Calculated properties

monoclinic zirconium dioxide, Al_Zr–F_i by HSE06 (remark: Al_Zr–F_i(0) can rearrange into a lower defect; Al_Zr–F_i can rearrange into a lower defect) → transition level ε(0/−2) measured from the VBM 2.05 eV, transition level ε(0/−2) measured down from the CBM 3.16 eV
hexagonal tungsten disilicide, Ga_Si center by DD-RSH-CAM → transition level ε(0/−1) measured from the VBM 0.00 eV, transition level ε(0/−1) measured down from the CBM 0.26 eV
Ba2Na2O2S4U [P-1], v_Ba center by r2SCAN with HSE06 band edges (remark: further charges may be stable) → transition level ε(+2/0) measured from the VBM 0.77 eV, transition level ε(+2/0) measured down from the CBM 1.79 eV, transition level ε(0/−2) measured from the VBM 1.16 eV, transition level ε(0/−2) measured down from the CBM 1.40 eV
α-strontium orthophosphate [R-3m], C_O center, 6c site (0, 0, 0.33) by DD-RSH-CAM (remark: further charges may be stable) → transition level ε(−1/−2) measured from the VBM 6.36 eV, transition level ε(−1/−2) measured down from the CBM 3.21 eV
BaCF2O3Zn [P6_3/m], v_F center by r2SCAN with HSE06 band edges (remark: further charges may be stable) → transition level ε(+1/−1) measured from the VBM 5.10 eV, transition level ε(+1/−1) measured down from the CBM 2.05 eV
CaSb2Zn2 [P-3m1], v_Sb center by HSE06 (remark: further charges may be stable) → transition level ε(+1/−1) measured from the VBM 0.31 eV, transition level ε(+1/−1) measured down from the CBM 0.20 eV, transition level ε(−1/−2) measured from the VBM 0.37 eV, transition level ε(−1/−2) measured down from the CBM 0.13 eV
ordered Cd0.2Zn0.8Se [I-4m2], v_Zn center, crystallographic site 4e, x/a = 0, y/b = 0, z/c = 0.39 by HSE06 (remark: further charges may be stable) → transition level ε(+2/0) measured from the VBM 0.34 eV, transition level ε(+2/0) measured down from the CBM 1.77 eV, transition level ε(0/−2) measured from the VBM 0.66 eV, transition level ε(0/−2) measured down from the CBM 1.45 eV
ClDyMoO4 [C2/m], Mg_Dy center by HSE06 (remark: 4f levels left out) → transition level ε(+1/0) measured from the VBM 0.65 eV, transition level ε(+1/0) measured down from the CBM 3.15 eV, transition level ε(0/−1) measured from the VBM 1.16 eV, transition level ε(0/−1) measured down from the CBM 2.64 eV
HfSiO4 (hafnium orthosilicate) [I4_1/amd], F_O–v_Hf by r²SCAN → transition level ε(−1/−3) measured from the VBM 1.00 eV
CuMgVO4 [Cmcm], Pr-for-Cu substitution by HSE06 (remark: further charges may be stable; 4f levels left out) → transition level ε(+2/+1) measured from the VBM 0.65 eV, transition level ε(+2/+1) measured down from the CBM 1.99 eV, transition level ε(+1/0) measured from the VBM 1.39 eV, transition level ε(+1/0) measured down from the CBM 1.25 eV
t-lanthanum niobate, Nb_i center by HSE06 → transition level ε(+5/+4) measured from the VBM 2.43 eV, transition level ε(+5/+4) measured down from the CBM 3.34 eV, transition level ε(+4/+3) measured from the VBM 2.46 eV, transition level ε(+4/+3) measured down from the CBM 3.32 eV, transition level ε(+3/+2) measured from the VBM 3.28 eV, transition level ε(+3/+2) measured down from the CBM 2.50 eV
beta-Ga2O3 [C2/m], interstitial N by HSE06 (remark: further charges may be stable) → transition level ε(+3/+1) measured from the VBM 1.69 eV, transition level ε(+3/+1) measured down from the CBM 2.52 eV, transition level ε(+1/0) measured from the VBM 2.09 eV, transition level ε(+1/0) measured down from the CBM 2.12 eV, transition level ε(0/−1) measured from the VBM 4.06 eV, transition level ε(0/−1) measured down from the CBM 0.15 eV